DFT results

formula; symmetry; case; theory; remark; result; observed
monoclinic NiPdPt4Ge3; Pm; -; r2SCAN; doubtful: it includes the strain energy of another functional's geometry; formation energy -0.38 eV/atom; -
trigonal BiSbI6; P312; atomically thin sheet, 1L nanosheet; HSE06@PBE; -; computed minimum vertical band gap 3.071 eV; -
orthorhombic CoCuSi2; Pmc2_1; (010)-oriented surface, 5.6 Å thick layer; PBEsol; -; "mean nearest-neighbour distance 2.299 Å; extent of the slab's atomic coordinates along the surface normal 4.404 Å; shortest interatomic distance 2.286 Å"; -
ZrZn2Al; P4/mmm; Cd substituting for Al, 12.5% Cd; PBEsol; -; DOS within ~0.4 eV of EF 0.386 states/eV per atom; -
Ga5P2As3; Cm; neutral P vacancy, 30-atom cell, from the pure elements; r2SCAN; -; formation enthalpy 3.82 eV; -
rhombohedral Mg6CdO7; R-3m; Cl-on-O substitution (site 1 of 4), with 4.76% chlorine; r2SCAN; -; "cell parameter a 3.061 Å; lattice constant c 53.48 Å; average bond length at the dopant site (6 nearest neighbors) 2.389 Å; relative change in mean atomic volume 5.143 %"; -
InCu3O2; R-3m; (0001) surface, 13.1 Å film; PBE; -; ionization energy 4.34 eV; -
rhombohedral CdMnS2; R3m; -; B3LYP; -; "computed max. energy gap near EF 2.283 eV; computed energy of the lowest unoccupied state relative to the highest occupied state 2.283 eV; maximum spin magnetic moment on a single atom 4.425 Bohr magnetons"; Mn0.5Cd0.5S (alloy): optical gap 2.24 eV (powder, direct-gap plot, (αhν)^2, diffuse reflectance Tauc plot)
tetragonal MoGeSi; I4mm; -; MACE-MPA-0 (machine-learned potential); without LO-TO splitting; maximum zone-center phonon frequency (no LO-TO splitting) 317 cm^-1; -
rhombohedral In2TeSe; R3m; atomically thin sheet, layer count 2; PBE+D3(BJ); doubtful; ionization energy 5.07 eV; -
HfZr4N5; C2/m; C substituting for N (site 2 of 3), 1 in 15; PBE; -; DOS within ~0.4 eV of EF 0.302 states/eV per atom; -
triclinic In3GaAl2N6; P1; P-on-N substitution (site 2 of 6), 1 in every 12 substituted; SCAN; doubtful: it includes the strain energy of another functional's geometry; substitutional energy 2.60 eV; -
lonsdaleite germanium; -; (11-20)-oriented surface, H-terminated 8.0 Å slab; LDA; -; ionization energy 4.77 eV; -
monoclinic Li3GaAl2O6; C2/m; -; MACE-MPA-0 (machine-learned potential); -; volume 8.6 Å^3/atom; -
HfZr2TaS8; -; Y-on-Zr substitution (site 1 of 2) in a sheet, 1 in every 4 substituted; PBEsol; -; "cell parameter a 6.233 Å; b-axis length 7.168 Å; vertical distance between the top and bottom atoms 3.008 Å; average bond length at the dopant site (6 nearest neighbors) 2.671 Å; change in the in-plane area per atom 3.156 %"; -
monoclinic aluminum orthophosphate; P2_1; (001)-oriented surface, 9.0 Å thick layer; PBEsol; doubtful: it includes the strain energy of another functional's geometry; surface energy 0.94 J/m2; -